DFT results

Calculations on the band of the antisymmetric deformation of CH3 bonded to Si (6 modes per cell) at the reacting site before the step O-SiMe3* + WF6 → O-WF5* + SiMe3F (earlier: SiMe3(NMe2) binds at O-H and loses NMe2 as HNMe2) on α-cristobalite SiO2(101) with 4.9 single silanols per nm² (1.6 nm² cell) with DFT-PBEsol (remark: such values missed their lab check in r2SCAN+rVV10) yield a harmonic band position averaged over modes with intensities as weights of 1389 cm⁻¹.